Computed values

- oxygen interstitial near the interface between orthorhombic Hf0.5Zr0.5O2(100) and amorphous SiO2, 0.1 Å into the orthorhombic Hf0.5Zr0.5O2 from interface 1, bonded to 2 Hf + 1 Zr at charge +1, bonded to 1 Hf + 1 Si + 1 Zr at charge -2: DFT (r2SCAN) (remark: one site in one model; shallow levels aren't counted; the defect moves or rebonds away from this site) equilibrium defect charge state for EF at the orthorhombic Hf0.5Zr0.5O2 VBM 1 e, favored charge state at EF = EC of orthorhombic Hf0.5Zr0.5O2 -2 e
- O vacancy near the o-Hf0.5Zr0.5O2(100)/a-Al2O3 interface, 2.1 Å into the orthorhombic Hf0.5Zr0.5O2 from interface 2, at a site bonded to 1 Hf + 2 Zr: HISS (remark: one site in one model; shallow levels aren't counted) equilibrium defect charge state for EF at the orthorhombic Hf0.5Zr0.5O2 VBM 2 e, favored charge state at EF = EC of orthorhombic Hf0.5Zr0.5O2 -2 e